NH2O⁻-induced Si–H bond rupture in SiH(SiH3)2-H (a molecular model of silicon) in aqueous media, extra explicit waters: 3, etchant: 1 M, mechanism: associative / ωB97M-V/C-PCM//B3LYP-D4 (remark: this method missed its lab check) / ΔG of the reactant complex vs. separated reactants (25 °C): 21.5 kJ mol⁻¹ / Gibbs energy of activation Δ‡G for TS1 measured from the isolated reactants (formation of the Si-O bond, 25 °C): 22.8 kJ mol⁻¹ / Gibbs free energy of the intermediate (adduct) relative to the separated reactants at 25 °C: 6.1 kJ mol⁻¹ / Gibbs energy change from the separated reactants to transition state 2 (Si–H bond scission accompanied by hydrogen transfer) at 25 °C: 67.5 kJ mol⁻¹ / Gibbs energy ΔG of the post-reactive complex relative to the reactants at infinite separation (25 °C): -53.7 kJ mol⁻¹